First-principles data

Crystal; Space group; System; Theory; Remark; Result
AgCd2InS4; I-42m; Ti substitutional on In, 1 in 5; DFT-PBEsol; -; substitution energy -1.08 eV
Ir3Sc2Sn2; R3m; neutral Sn antisite on the Ir site (site 2 of 3), 28-atom cell, from the pure elements; SOGGA; doubtful: it includes the strain energy of another functional's geometry; formation energy 1.96 eV
Fe5Ge3Mn; P-31m; Ti substitutional on Mn (8-fold site), 1 in 4; DFT-PBEsol; doubtful; substitution energy -0.45 eV
Fe2PdNi; I4/mmm; (100) surface, 7.2 Å film; DFT-PBEsol; -; net magnetic moment 1.69 μB per atom